DFT-PBEsol predicts that Zn2SnSeS3 [No. 8] (remark: without LO-TO splitting) has an ω_max(Γ) of 334 cm^-1.
PET-MAD-S 1.6 (machine-learned potential) predicts that CMo2 [No. 164] has a volume of 12.6 A^3/atom.
DFT (LDA) predicts that ordered Si0.5Ge0.5 [No. 38] has a volume of 20.6 A^3/atom.
DFT-HSE06 predicts that Ag2HgGeTe2S2 [C2] has a computed electronic band gap of 0.71 eV.
DFT-PBEsol predicts that ordered MgSe0.75Te0.25 [No. 8] (uniaxially strained by +0.5% along [010]) has a low-frequency dielectric constant of 7.6.
DFT-PBEsol gives Sb2ScAlO6 [R3m] an average electronic part of the relative permittivity of 5.109, a long-wavelength index of refraction (isotropic average) of 2.260 and a birefringence n_∥ − n_⊥ relative to the optic axis of -0.113.
PET-MAD-S 1.6 (machine-learned potential) predicts that FrAgF5 [C2/m] (remark: without LO-TO splitting) has an ω_max(Γ) of 612 cm^-1.
DFT-r2SCAN predicts that Al4PAs2Sb [No. 121] (uniaxially strained by +1% along [100]) has a lowest optical-branch frequency at the BZ center (negative for an imaginary mode) of 97.78 cm^-1, a direction-averaged lattice contribution to the thermal conductivity at 300 K of 41.06 W/(m K), a lattice thermal conductivity κ_⊥ (normal to c) at 300 K of 42.06 W/(m K), a c-axis lattice thermal conductivity at 300 K of 39.06 W/(m K) and a Tr(κ_L)/3 at 300 K with zero isotopic mass variance of 41.67 W/(m K).